1. Al at the coincidence interface of Ru(0001) with β-Si3N4(0001), one solute atom per 1.58 nm², matched at 25:3 surface cells, rotated by 30°, Si3N4 strained by 2.6% and 2.6%: DFT (r2SCAN) (remark: not checked against measurements; an idealized interface, with no sites tried inside the Si3N4; the fracture surfaces are metastable; includes a transfer of charge that parted faces wouldn't have) ΔE_seg^s, bulk Ru substitutional site → Si3N4 fracture surface (negative if segregation is favored) -0.67 eV
2. Sn at the Ru/TiN coincidence phase boundary, (0001) plane of Ru against the Ti-terminated (111) plane of TiN, one solute atom per 1.01 nm², matched at 16:13 surface cells, rotated by 13.9°, TiN strained by 0.3% and 0.3%: DFT (r2SCAN) (remark: not checked against measurements; an idealized interface, with no sites tried inside the TiN; the conductor would break within itself first) ΔE_seg^s, bulk Ru substitutional site → TiN fracture surface (negative if segregation is favored) -1.71 eV